With PET-MAD-S 1.6 (machine-learned potential), we obtain for LiInW2O6 [Fm-3m] a shear modulus (Hill average) of 99.68 GPa, a Young's modulus (Hill average) of 259.7 GPa, a highest zone-centre vibration of the computed cell of 810.9 cm⁻¹, a Poisson's ratio (Hill average) of 0.303, a longitudinal speed of sound in a polycrystal of 6.623 km/s and a transverse speed of sound in a polycrystal of 3.522 km/s.
Calculations on Li2NbBiO6 [R-3] with SevenNet-l3i5 (machine-learned potential) yield a shear modulus (Hill average) of 64.57 GPa, a Young's modulus (Hill average) of 164.4 GPa, an elastic constant C11 of 210.4 GPa, an elastic constant C12 of 67.61 GPa, an elastic constant C13 of 87.42 GPa and an elastic constant C33 of 181.3 GPa.
With PET-OMat-S+D3(BJ) (machine-learned potential), we obtain for tetragonal Br₅Ca₂ClCs₂ [I4/mmm, #139] a shear modulus (Hill average) of 12.61 GPa, a Young's modulus (Hill average) of 31.80 GPa, a highest zone-centre vibration of the computed cell of 253.4 cm⁻¹, a Poisson's ratio (Hill average) of 0.261, a longitudinal speed of sound in a polycrystal of 3.285 km/s and a transverse speed of sound in a polycrystal of 1.867 km/s.
With PET-OMAD-S (machine-learned potential), we obtain for orthorhombic AuGaTl [Imma, #74] a shear modulus (Hill average) of 12.14 GPa, a Young's modulus (Hill average) of 34.35 GPa, a highest zone-centre vibration of the computed cell of 171.1 cm⁻¹, a Poisson's ratio (Hill average) of 0.415, a longitudinal speed of sound in a polycrystal of 2.576 km/s and a transverse speed of sound in a polycrystal of 0.981 km/s.
With SevenNet-0+D3(BJ) (machine-learned potential), we obtain for orthorhombic CdCl₈Li₅Na [Immm, #71] a shear modulus (Hill average) of 19.34 GPa, a Young's modulus (Hill average) of 48.95 GPa, a highest zone-centre vibration of the computed cell of 342.2 cm⁻¹, an energy of mixing from Na6CdCl8 and Li6CdCl8 in the Fm-3m structure of 9.735 meV/atom, a Poisson's ratio (Hill average) of 0.265 and a longitudinal speed of sound in a polycrystal of 4.726 km/s.
Calculations on monoclinic Ge₂LaO₇Y [C2, #5] with MACE-MPA-0 (machine-learned potential) yield a shear modulus (Hill average) of 30.56 GPa, a Young's modulus (Hill average) of 83.57 GPa and a highest zone-centre vibration of the computed cell of 791.6 cm⁻¹.
Calculations on monoclinic C₈Hf₇Zr [C2/m, #12] with PET-OMat-S (machine-learned potential) yield a shear modulus (Hill average) of 165.3 GPa, a Young's modulus (Hill average) of 400.7 GPa and a Poisson's ratio (Hill average) of 0.212.
With PET-OMat-S (machine-learned potential), we obtain for monoclinic Co₂Fe₃Ni₃ [Pm, #6] a shear modulus (Hill average) of 96.05 GPa, a Young's modulus (Hill average) of 212.0 GPa, a highest zone-centre vibration of the computed cell of 299.5 cm⁻¹ and an energy of mixing from Fe3Co5 and Fe3Ni5 in the Amm2 structure of -10.86 meV/atom.